Simulation summary

a learned potential predicts that a-Si$_{17}$Ga$_{6}$Te$_{43.9}$Se$_{33.1}$ has a density ρ of 4.377 g/cc, a number density (ρ$_{N}$) of 28.93 atoms/nm³ and a mean number of nearest neighbours per atom of 2.534.

r2SCAN+rVV10 gives a-Al$_{0.55}$Si$_{0.28}$Hf$_{0.17}$O$_{0.845}$N$_{0.587}$ (remark: a learned potential made the glass) a density ρ of 4.527 g/cc, an elastic modulus (E) of 180 GPa, a ⟨CN_cation⟩ of 4.58, an average bond length of 1.880 Å and a formation energy per atom of -2.39 eV atom⁻¹.

r2SCAN+rVV10 gives amorphous Zn44Sn34Mg22 oxide (remark: a learned potential made the glass) a density ρ of 5.579 g/cc, an elastic modulus (E) of 116 GPa, a ⟨CN_cation⟩ of 4.90, an average bond length of 2.031 Å and a formation energy per atom of -1.91 eV atom⁻¹.

r2SCAN+rVV10 gives a-Al$_{0.56}$Hf$_{0.22}$Zr$_{0.22}$O$_{1.451}$N$_{0.179}$ (remark: a learned potential made the glass) a density ρ of 5.420 g/cc, an elastic modulus (E) of 154 GPa, a ⟨CN_cation⟩ of 5.29, an average bond length of 1.980 Å and a formation energy per atom of -3.19 eV atom⁻¹.

r2SCAN meta-GGA gives amorphous Fe64P20Ta16 (remark: a learned potential made the glass) a density ρ of 9.240 g/cc, a mean number of nearest neighbours of 12.2, an average bond length of 2.625 Å and a formation energy per atom of -0.144 eV atom⁻¹.

r2SCAN+rVV10 gives amorphous 82HfO$_{2}$–10MgO–8TiO$_{2}$ (mol%) (remark: a learned potential made the glass) a density ρ of 8.734 g/cc, an elastic modulus (E) of 145 GPa, a ⟨CN_cation⟩ of 6.24, an average bond length of 2.087 Å and a formation energy per atom of -3.65 eV atom⁻¹.

r2SCAN+rVV10 predicts that amorphous 34.2Al$_{2}$O$_{3}$–44.3HfO$_{2}$–21.5TiO$_{2}$ (mol%) (remark: a learned potential made the glass) has a density ρ of 5.839 g/cc, an elastic modulus (E) of 161 GPa, a ⟨CN_cation⟩ of 5.47, an average bond length of 1.953 Å and a formation energy per atom of -3.41 eV atom⁻¹.

r2SCAN+rVV10 predicts that amorphous 52.5B$_{2}$O$_{3}$–11.5Al$_{2}$O$_{3}$–21.3MgO–14.8SiO$_{2}$ (mol%) (remark: a learned potential made the glass) has a density ρ of 2.252 g/cc, an elastic modulus (E) of 53.9 GPa, a ⟨CN_cation⟩ of 3.57, an average bond length of 1.589 Å and a formation energy per atom of -2.72 eV atom⁻¹.

r2SCAN+rVV10 gives amorphous Ge29Ga14Se40Te17 (remark: a learned potential made the glass) a density ρ of 4.892 g/cc, an elastic modulus (E) of 27.2 GPa, a mean number of nearest neighbours of 2.95, an average bond length of 2.538 Å and a formation energy per atom of -0.243 eV atom⁻¹.

r2SCAN+rVV10 predicts that amorphous As17Te51Se32 (remark: a learned potential made the glass) has a density ρ of 5.180 g/cc, an elastic modulus (E) of 17.2 GPa, a mean number of nearest neighbours of 2.31, an average bond length of 2.629 Å and a formation energy per atom of 0.0713 eV atom⁻¹.

r2SCAN+rVV10 gives a-Hf$_{0.62}$Sr$_{0.38}$O$_{1.158}$N$_{0.308}$ (remark: a learned potential made the glass) a density ρ of 7.453 g/cc, an elastic modulus (E) of 96.9 GPa, a ⟨CN_cation⟩ of 5.89, an average bond length of 2.295 Å and a formation energy per atom of -3.13 eV atom⁻¹.

r2SCAN+rVV10 predicts that amorphous Ti50Zr50 oxide (remark: a learned potential made the glass) has a density ρ of 4.792 g/cc, an elastic modulus (E) of 132 GPa, a ⟨CN_cation⟩ of 6.14, an average bond length of 2.046 Å and a formation energy per atom of -3.48 eV atom⁻¹.

r2SCAN+rVV10 gives a-Hf$_{0.59}$Si$_{0.22}$Al$_{0.19}$O$_{1.248}$N$_{0.438}$ (remark: a learned potential made the glass) a density ρ of 7.284 g/cc, an elastic modulus (E) of 152 GPa, a ⟨CN_cation⟩ of 5.38, an average bond length of 2.008 Å and a formation energy per atom of -2.91 eV atom⁻¹.

r2SCAN+rVV10 predicts that amorphous Ti60La40 oxide (remark: a learned potential made the glass) has a density ρ of 4.995 g/cc, an elastic modulus (E) of 96.8 GPa, a ⟨CN_cation⟩ of 6.29, an average bond length of 2.209 Å and a formation energy per atom of -3.56 eV atom⁻¹.

r2SCAN meta-GGA gives a-Fe$_{63}$Ni$_{23}$Hf$_{14}$ (remark: a learned potential made the glass) a density ρ of 9.452 g/cc, a mean number of nearest neighbours of 12.6, an average bond length of 2.644 Å and a formation energy per atom of -0.0102 eV atom⁻¹.

r2SCAN+rVV10 gives a-Ge$_{21}$As$_{9}$Se$_{61}$Te$_{9}$ (remark: a learned potential made the glass) a density ρ of 4.324 g/cc, an elastic modulus (E) of 14.7 GPa, a mean number of nearest neighbours of 2.51, an average bond length of 2.420 Å and a formation energy per atom of -0.122 eV atom⁻¹.